DFT results

With DFT-PBEsol, we obtain for Cd3HgSeS2Te (Cm, No. 8) a formation enthalpy of -0.45 eV atom⁻¹.
Calculations on MgAg2Te2 (P-3m1, No. 164) with PET-OMAD-S (machine-learned potential) yield a formation enthalpy of -0.32 eV atom⁻¹.
With DFT (LDA), we obtain for In4SSe3Te2 (R3m, No. 160) (remark: doubtful: it includes the strain energy of another functional's geometry) a formation enthalpy of -0.44 eV atom⁻¹.
Calculations on PdCuGa2 (Fm-3m, No. 225) with AM05 yield a formation enthalpy of -0.33 eV atom⁻¹.
Calculations on Sr3Mg2Cu2As4 (P-3m1, No. 164) with DFT-PBEsol yield a formation enthalpy of -0.87 eV atom⁻¹.
With DFT-PBEsol, we obtain for Ca2Ga2Al2Se3S5 (P1, No. 1) a formation enthalpy of -1.16 eV atom⁻¹.
Calculations on Mg4Pt3AuAlGa (P1) with DFT-HSE06 yield a formation enthalpy of -0.83 eV atom⁻¹.
With vdW-DF3-opt2, we obtain for HgAlSCl (P3m1) a formation enthalpy of -1.05 eV atom⁻¹.
Calculations on CsAgBr2 (R-3m, No. 166) with DFT-r2SCAN yield a formation enthalpy of -1.26 eV atom⁻¹.
Calculations on WTaGe2Si2 (Cm) with SCAN (remark: doubtful: it includes the strain energy of another functional's geometry) yield a formation enthalpy of -0.18 eV atom⁻¹.
With r2SCAN+rVV10+SOC, we obtain for RbCdP (P63/mmc, No. 194) a formation enthalpy of -0.45 eV atom⁻¹.
Calculations on Sn2Pt2S7Te (Cm) with r2SCAN+SOC (remark: doubtful: it includes the strain energy of another functional's geometry) yield a formation enthalpy of -0.47 eV atom⁻¹.